First-principles data

Q: What does r²SCAN+rVV10 on r²SCAN geometries give for an extra Al atom in amorphous SiOₓ with x = 1.75 (charge +1, mean over cells) (remark: not checked against measurements; the glass is a bond-switching model)?
A: The barrier to diffuse 10 Å from its lowest-energy site is 2.16 eV.

Task: estimate the LDA result for wurtzite-type Al0.67Sc0.33N with boron substituted on 8.33% of the cation sites ((0001) growth plane, -2% biaxial strain, disorder represented by a single quasi-random Al28Sc16B4N48 supercell) (remark: the same calculation in r2SCAN+rVV10 missed its lab check).
Answer: k_t² 7.6 %

Q: What does CCSD(T)//ωB97X-D3(BJ) give for F⁻ formation from gaseous IrF2Cl2 by electron-induced ion-pair dissociation, leaving IrFCl2⁺ (remark: not checked against measurements; a ground state's spin is unsure)?
A: The thermochemical threshold at 0 K is 9.76 eV.

Task: estimate the r²SCAN+rVV10//rev-vdW-DF2 result for SiCl2F2 adsorbed on Co/Si-terminated CoSi(100) (remark: the same calculation in rev-vdW-DF2 missed its lab check on binding energies; an adsorbed state has a lower form, perhaps behind a barrier; the slab's lower magnetic state isn't used).
Answer: Gibbs free energy change on adsorption (harmonic) at 200 °C and 10 Pa 0.61 eV, Gibbs free energy change on adsorption (harmonic) at 300 °C and 10 Pa 0.85 eV and Gibbs free energy change on adsorption (harmonic) at 400 °C and 10 Pa 1.09 eV

Q: What does PBEsol ΔSCF on r²SCAN+rVV10 geometries give for a surface O atom (bonded to Si; accepting an H bond from N, accepting an H bond from O; 0.5 Å below the adsorbate-free surface's top heavy atom) beside reacted Zr(NEt2)4 (turned into C16H42N4Zr (with H2 from the slab, on O)) on α-cristobalite SiO2(101) surface with 4.9 single silanol groups per nm² (surface concentration Γ = 0.61 nm⁻²) (remark: its lab check passed, but had no case like this; other products may be lower)?
A: The EB(O 1s) (adsorbate-free surface E_vac = 0, calibrated to one experimental line) is 535.37 eV and the binding energy offset of the oxygen 1s photoemission peak from the substrate's own peak is -2.57 eV.

Q: What does r²SCAN+rVV10 give for the band of the skeletal bend at N bonded to two C and Hf (mixed with the motion of the slab's own bonds; skeletal bend at Hf bonded to three N and two Si; 2 modes per cell) at the reacting site after the step Hf(NEtMe)4 → Hf(NEtMe)3* + NEtMe* on p(2×2) buckled-dimer reconstruction of clean Si(100) (lateral cell size 1.2 nm²) (remark: not checked against measurements; this method's intensities are noisy on Si and Ge, and weak ones by twofold or more; the product may have lower forms)?
A: The IR band intensity per simulation cell (electric field along the surface normal) is 2.2 km/mol.

Q: What does r²SCAN+rVV10 give for anatase TiO2 with 1 Sc for Ti and 1 Cl for O in 8 formula units (lowest arrangement found, stress-free, space group P1, the ideal anatase cell's axes a ≤ b) (remark: not checked against measurements; functionals give different space groups; includes local shifts around the defects)?
A: The average Ti polar off-centering along a is 0.071 Å, the mean Ti polar displacement along the b axis is 0.012 Å and the avg. Ti polar shift ∥ c is 0.022 Å.

Q: What does ωB97M-V//r²SCAN+rVV10 give for Zr(NEtMe)4 adsorbed on amorphous Al2O3 with 7.2 OH per nm² (coverage 0.45 per nm², reacted: ZrC12H33N4 (with H from the surface, on O)) (remark: not checked against measurements; one small patch, and a learned potential made the glass; the surface is metastable, as it has a lower form; other products may be lower)?
A: The adsorption energy of the reacted state relative to the gas-phase molecule (negative if exothermic) is -2.71 eV.

Q: What does RPBE-D3//r²SCAN+rVV10 give for AlMe3 adsorbed on Ge(100)-(2×1), with one OH and one H on each dimer, and every OH on the same side of the row (coverage 0.78 per nm², intact) (remark: not checked against measurements; counts from the monomer, though the vapour can be largely dimers; at best metastable, as a reacted form is lower in r2SCAN+rVV10)?
A: The electronic adsorption energy ΔE_ads, exothermic negative is -1.24 eV.

Task: estimate the LAK on r²SCAN geometries result for an O atom (bonded to 1 In, 1 Ga and 1 Zn at 1.83 to 2.04 Å) in low-density a-InGaZnO4 model with ρ = 5.24 g·cm⁻³ (sample 8, generated by quenching, no defect introduced) (remark: such values missed their lab check; a learned potential made the glass).
Answer: NQCC C_Q for ¹⁷O 5.53 MHz

Q: What does r2SCAN give for diffusion of the interstitial C along the coincidence interface of Al3Sc(111) with Ti-terminated TiN(111) (matched at 1:4 surface cells, rotated by 0°, TiN strained by -3.4% and -3.4%) (remark: this method missed its lab check; an idealized interface)?
A: The segregation energy relative to the same defect in bulk Al3Sc (negative = favourable) is -0.68 eV.

Task: estimate the r2SCAN result for P occupying a Co site at the coincidence-site-lattice Σ5 (310)[001] symmetric tilt boundary in fluorite CoSi2 (0.89 nm² per solute atom) (remark: not checked against measurements; the host has moments that may be an artifact; the fracture surfaces are metastable).
Answer: Rice-Wang change in work of separation per solute atom, solute left in its as-cleaved position (negative if embrittling) -1.54 eV, ΔW_sep (solute at its as-cleaved surface site) -0.28 J m-2 and segregation energy at the free surface without solute redistribution after cleavage, zero at a substitutional site in bulk CoSi2 (negative = segregates) -2.13 eV

Task: estimate the r2SCAN result for a Zn atom (neighbours O at 1.90, 1.95 and 1.99 Å; nearest metal Zn at 2.67 Å; 1.75 Å from the defect) with the most spin in its sphere at an O vacancy (charge +1; the missing O was bonded to 4 Zn; nearest metals Zn at 1.7 Å, Zn at 1.7 Å, Zn at 2.2 Å, Zn at 3.2 Å and Zn at 3.3 Å) in amorphous Ga-Zn oxide (Ga:Zn = 1:2) (remark: a learned potential made the glass; the structure isn't a minimum in HSE06; this form is never the stable one in HSE06).
Answer: spin-up minus spin-down s-electron count in the atomic PAW sphere 0.064 electrons, atomic p spin population (PAW sphere) 0.070 electrons and d contribution to the atomic spin moment inside the PAW sphere 0.006 electrons

Task: estimate the PBEsol ΔSCF on r²SCAN+rVV10 geometries result for a Cl atom (bonded to Mo, and to 3 Mo of the surface; one of 2 alike) of intact adsorbed MoCl5 on clean Mo(110) (surface concentration Γ = 0.89 nm⁻²) (remark: its lab check passed, but had no case like this; may be in another magnetic state; at best metastable, as a reacted form is lower).
Answer: Cl 2p3/2 core-level binding energy (CLBE, Fermi-level reference, aligned to one measured peak) 199.54 eV

Task: estimate the r²SCAN ΔSCF result for V_Zr in ordered Hf0.5Zr0.5O2 (Pc) (polar orthorhombic phase, Hf and Zr in alternate (001) planes, charge -4, atom: O with 1 Hf at 1.97 Å and 1 Zr at 1.98 Å, 2.2 Å from the defect) (remark: such values missed their lab check).
Answer: O 1s core-level shift relative to the same site in the perfect crystal -1.43 eV, ΔEB(O 1s) relative to the perfect-crystal O site average -1.65 eV, initial-state contribution to the O 1s core-level shift relative to the same site in the perfect crystal -1.33 eV and ΔEB(O 1s) due to final-state effects (vs. the same site in the pristine host) -0.10 eV

Q: What does r²SCAN+rVV10 give for a pseudomorphic W film on the bare TiN(100) surface?
A: The film strain from lattice mismatch, own BCC (100) reference (+ = tensile, − = compressive) is -5.5 %.

Task: estimate the PBEsol result for wurtzite Al0.75Sc0.25N with Y on 16.7% of the cation sites ((0001) film at 0% biaxial strain, one quasi-random Al28Sc12Y8N48 cell) (remark: the same calculation in r2SCAN+rVV10 missed its lab check).
Answer: k_t² 24.1 %

Task: estimate the PBE0-D3(BJ)//ωB97X-D3(BJ) result for gaseous Te(tBu) (name: (tert-butyl)tellurium) (remark: not checked against measurements).
Answer: vertical ionisation energy (VIE) 7.95 eV, ionization energy (adiabatic) 7.89 eV, vertical EA 1.68 eV, electron affinity (adiabatic) 1.74 eV and anion vertical detachment energy 1.75 eV

Q: What does HSE06 + Boltzmann transport with a constant relaxation time give for Cs (Im-3m) (after r2SCAN structural relaxation) (remark: the same calculation in r2SCAN missed its lab check on Hall coefficients for a constant mean free path)?
A: The ordinary low-field Hall coefficient RH at 295 K (negative for electrons) is -7.37 ×10⁻¹⁰ m³/C.

Q: What does ωB97M-V/C-PCM//B3LYP-D4 with no outer waters and a literature proton hydration energy give for the reaction [RuO(OH)4](aq) ⇌ [RuO3(OH)(H2O)]⁻(aq) + H⁺(aq) (remark: the same calculation in ωB97M-V/SMD missed its lab check)?
A: The pKa (25 °C) is 10.1.

Q: What does r²SCAN+rVV10 give for the reaction H2O(g) → OH* + H* (dissociative adsorption; OH goes to the In atom and H to the P atom) at the two atoms of one dimer (bare In and bare P) on mixed-dimer (2×4) reconstruction of clean InP(001) (2.77 nm² slab cell)?
A: The zero-point correction to Ea from the adsorbed state is -0.17 eV, the change in the transition-state energy on including ZPE, versus separated reactants is -0.08 eV, the ΔE_ZPE of adsorption, prior to reaction is 0.08 eV and the zero-point vibrational energy (ZPVE) correction to the reaction energy of the product relative to the separated reactants is -0.03 eV.

Task: estimate the transition-state theory on rev-vdW-DF2//r²SCAN+rVV10 result for the reaction Ru(EtCp)(dmpd) → Ru(EtCp)* + dmpd* (Ru(EtCp)(dmpd) = (2,4-dimethylpentadienyl)(ethylcyclopentadienyl)ruthenium) at a full inhibitor layer of bis(dimethylamino)dimethylsilane (bound by SiMe2(NMe2)2 → SiC4H12N* + C2H6N*; 1.1 per nm²), less one molecule per cell, on bare TiN(100) surface (1.78 nm² periodic slab, gas held at 10 Pa) (remark: not checked against measurements; from a constrained structure, not a true saddle; its electronic state is in doubt; with estimated vibrations).
Answer: lg(r_net / s⁻¹) per site, competing pathways excluded, T = 150 °C -19.8, lg(r_net / s⁻¹) per site, competing pathways excluded, T = 250 °C -16.3 and lg(r_net / s⁻¹) per site, competing pathways excluded, T = 350 °C -13.9

Q: What does harmonic transition-state theory on rev-vdW-DF2 give for the reaction HMe-amd* → Me-amd* + H* on Al/Ir-terminated IrAl(110) (HMe-amd: N,N'-dimethylacetamidine, Me-amd: N,N'-dimethylacetamidinate) (remark: this method missed its lab check on barriers)?
A: The log10 of the forward rate constant in s⁻¹ at 200 °C is 11.2, the log10 of the forward rate constant in s⁻¹ at 300 °C is 11.8, the log10 of the forward rate constant in s⁻¹ at 400 °C is 12.2, the log10 kb (s⁻¹ per site, unit coverages) at 300 °C is 5.0 and the log10 of the reaction probability per gas-surface collision at 300 °C is 0.0.

Q: What does rev-vdW-DF2 with HSE06 band edges give for Ta_i in ordered In0.125Al0.875N (Cm) (atomically ordered alloy, each species in equilibrium with its pure elemental phase) (remark: a lower state may be missing; an unsure finite-size correction; not checked against measurements)?
A: The formation energy (EF = Eg/2) is 7.44 eV and the stable charge state q at midgap EF is 3 e.